At the r²SCAN+rVV10 level, tetragonal P4mm BaTiO₃ (001) grown on a SrO-terminated SrRuO₃(001) bottom electrode and capped with an Al(001) top electrode, in short circuit (17 cation planes thick, ending in TiO2, cubic perovskite SrRuO3 and fcc Al strained to fit the film, abrupt single-domain model, polarized away from the top interface, at the interface that the polarization points toward) (remark: not checked against measurements; an electrode reconstructed) shows an areal density of contacts from the film's Ti to the electrode's O of 6.4 per nm², a shortest length of contacts from the film's Ti to the electrode's O of 1.80 Å, a mean length of contacts from the film's Ti to the electrode's O of 1.80 Å, an areal density of contacts from the film's O to the electrode's Sr of 25.4 per nm², a shortest length of contacts from the film's O to the electrode's Sr of 2.86 Å and a mean length of contacts from the film's O to the electrode's Sr of 2.86 Å.